First-principles data

r2SCAN+rVV10 predicts that a single Cr adatom on monolayer MoS2 has a d_min(adatom–S) at the lowest-energy adsorption site of 2.42 Å, an adatom height at the lowest-energy site, relative to the outermost atom of the clean surface of 1.58 Å, a Bader charge at the preferred adsorption site of 0.72 e and an abs(ms) of the adatom from Hirshfeld partitioning, lowest-energy adsorption site of 4.63 μ_B.